Computed values

cubic La₂ZnGe (lanthanum zinc germanide) (#225)
functional: SevenNet-l3i5 (machine-learned potential)
remark: without LO-TO splitting
top zone-centre optical mode: 113 1/cm

Cs2SrF4 (I4/mmm), +1% biaxial strain in the (001) plane
functional: r2SCAN meta-GGA
remark: without LO-TO splitting
top zone-centre optical mode: 349 1/cm

tetragonal Cs₅AuBr₄ (cesium gold bromide) (#139)
functional: r2SCAN meta-GGA
remark: without LO-TO splitting
top zone-centre optical mode: 92 1/cm

orthorhombic ZrSi₄C₂Ge₃ (#44)
functional: r2SCAN meta-GGA
remark: without LO-TO splitting
top zone-centre optical mode: 801 1/cm

tetragonal CsNaOsO₄ (cesium sodium osmium oxide) (#82)
functional: HSE06 hybrid DFT
remark: without LO-TO splitting
top zone-centre optical mode: 930 1/cm

NiAs-type IrSb, uniaxially strained by +1.2% along [11̄00]
functional: HSE06 hybrid DFT
remark: without LO-TO splitting
top zone-centre optical mode: 190 1/cm

orthorhombic Sc₂NiSb (scandium nickel antimonide) (#38), in the Sc₂NiAs lattice
functional: r2SCAN meta-GGA
remark: without LO-TO splitting
top zone-centre optical mode: 309 1/cm

HfGe2 (Cmcm), +1.5% biaxial strain in the (001) plane, other dimensions held
functional: GGA-PBEsol
remark: without LO-TO splitting
top zone-centre optical mode: 229 1/cm